Calculated properties

At the PBEsol on rescaled r²SCAN geometries level, a freestanding NW (wire axis ∥ [100], D = 0.95 nm) of PtAl in P2_13, No. 198 (24 atoms per unit cell, composition Al12Pt12) shows a density of states at the Fermi level of 0.441 states/(eV atom). According to DFT-r2SCAN, substitutional sulfur in diamond cubic silicon (ground-state configuration in each charge state) has a relaxation volume for q = +1, E_F at the VBM of 0.1 Å³, a relaxation volume at charge +1, Fermi level at the bottom of the conduction band of -2.7 Å³, a slope of defect formation energy vs. (001) biaxial tensile strain, charge state +1, Fermi level at VBM of -1 meV/% and a strain derivative of the defect formation energy under uniaxial tension along [110], charge state +1, Fermi level at the VBM of 0 meV/%.